{"formula": "polar orthorhombic (Pca21) HfO2", "case": "(111) film at +2% biaxial strain, uniform polarization reversal with the polar and spacer layers swapping roles", "xc": "r²SCAN+rVV10", "mean travel of the anions relative to the cations [Å]": 0.532, "effective charge of an anion over its travel [e]": -1.93}